Calculated properties

## 4H-silicon carbide (P63mc), defect pair of silicon on the carbon site and fluorine incorporated on the carbon sublattice, 4H polytype, charge 0, spin 1/2, on the quasi-cubic site of C and the quasi-cubic site of C, about C1 symmetry, nucleus: C with 4 Si at 1.86 to 1.89 Å, 4.98 Å from the atom with the most spin
r2SCAN on HSE06 geometries results
N↑ − N↓ in the atom's Voronoi cell: 0.023 electrons